DFT results

1. acac* + H2O2* → Hacac* + OOH* on Rh(111), Hacac: acetylacetone (enol), acac: acetylacetonate: RPBE//rev-vdW-DF2 (remark: the path may rise further; only an estimate, as no saddle converged) E_TS − E_IS, with the reactants adsorbed separately as the initial state 0.06 eV